Compound & Symmetry & lab value & Method & Remark & Theoretical energy band gap [eV] \\
\hline
triclinic V2AgF7 & P-1 & - & HSE06 hybrid DFT & - & 2.5 \\
monoclinic GaNdSrO4 & P21/c & - & HSE06 hybrid DFT & 4f levels left out & 5.4 \\
Ba8Ca2V6O25 & P3 & - & HSE06 hybrid DFT & - & 3.9 \\
orthorhombic Be3Zn2O5 & Cmc21 & Be0.6Zn0.4O (alloy, wurtzite, P63mc): band gap 5.01 eV & HSE06 hybrid DFT & - & 5.4 \\
monoclinic MoCa3O6 & P21/c & - & HSE06 hybrid DFT & - & 3.8 \\
monoclinic Sn4CdLi8Te3S10 & C2 & - & HSE06 hybrid DFT & - & 2.8 \\
orthorhombic Al2MnO5 & Cmcm & - & r2SCAN meta-GGA & - & 1.3 \\
rhombohedral Al2S3 & R3m & Al2S3 (α, P61): band gap 4.1 eV (300 K) & HSE06+D3 & - & 2.8 \\